Task: estimate the HSE06 result for La3Pt2NiIn3 [P-62m] (remark: doubtful: it includes the strain energy of another functional's geometry).
Answer: formation energy from the elements -0.95 eV per atom

Q: What does HSE06 give for monoclinic ordered Mg0.2Zn0.8Se0.2Te0.3S0.5 [Pm] (remark: doubtful: it includes the strain energy of another functional's geometry)?
A: The formation energy from the elements is -0.90 eV per atom.

Q: What does r2SCAN give for Ta5CN4 [P-6m2]?
A: The formation energy from the elements is -1.14 eV per atom.

Q: What does MACE-MPA-0 (machine-learned potential) give for tetragonal Hf4O5 [I4/m]?
A: The formation energy from the elements is -2.68 eV per atom.

Q: What does LDA give for CoPt5Ni4 [P4/mmm] (remark: doubtful: it includes the strain energy of another functional's geometry)?
A: The formation energy from the elements is -0.07 eV per atom.

Task: estimate the SOGGA11 result for orthorhombic Hf2TiCu4Si4 [Immm] (remark: doubtful: it includes the strain energy of another functional's geometry).
Answer: formation energy from the elements -0.37 eV per atom

Q: What does HSE06 give for orthorhombic MnGaB [Cmmm] (remark: doubtful: it includes the strain energy of another functional's geometry)?
A: The formation energy from the elements is 0.23 eV per atom.

Task: estimate the PBEsol result for Co2TiSnO6 [R3].
Answer: formation energy from the elements -1.64 eV per atom

Task: estimate the PBEsol result for orthorhombic Rb2TeSe2 [Cmc21].
Answer: formation energy from the elements -0.82 eV per atom

Task: estimate the MACE-MPA-0 (machine-learned potential) result for orthorhombic CoPt5 [Cmmm].
Answer: formation energy from the elements -0.05 eV per atom

Q: What does PET-MAD-S 1.6 (machine-learned potential) give for orthorhombic LaPtSi2 [Cmcm]?
A: The formation energy from the elements is -1.10 eV per atom.

Q: What does r2SCAN+SOC give for tetragonal ordered IrIn0.2Ga0.8 [P4/mmm] (remark: doubtful: it includes the strain energy of another functional's geometry)?
A: The formation energy from the elements is -0.37 eV per atom.

Q: What does SevenNet-0 (machine-learned potential) give for Ti5Ni3 [P4/mmm]?
A: The formation energy from the elements is -0.36 eV per atom.

Task: estimate the r2SCAN+rVV10 result for InAl2AsSb2 [Imm2] (remark: doubtful: it includes the strain energy of another functional's geometry).
Answer: formation energy from the elements -0.30 eV per atom

Q: What does PET-OMat-S (machine-learned potential) give for Pd3Ni3GeSi2 [P-62m]?
A: The formation energy from the elements is -0.54 eV per atom.

Task: estimate the PBEsol result for rhombohedral SrNiCu2Ga4 [R-3m].
Answer: formation energy from the elements -0.30 eV per atom